A vacancy of In in bixbyite In2O3 (Ia-3) (charge -2, spin 1/2, on the In site with 6 O at a mean 2.19 Å, about C1 symmetry, nucleus: In with 6 O at 2.13 to 2.23 Å, 4.71 Å from the atom with the most spin) was studied in PBEsol on HSE06 geometries (remark: this charge is never the stable one; the isotropic part lacks core polarization), where its isotropic ¹¹⁵In hyperfine coupling a equals -24.8 MHz and its axial ¹¹⁵In hyperfine coupling b (A∥ = a + 2b) equals 1.08 MHz.